DFT results

PBEsol gives AlSb/Ga3InP2Sb2 (cation first, ε = +0% in Ga3InP2Sb2) a barrier layer strain (absolute value) of 4.50 %.

PBEsol gives Ga2In2P3As/GaAs (cation first, ε = −1% in GaAs) a barrier layer strain (absolute value) of 1.90 %.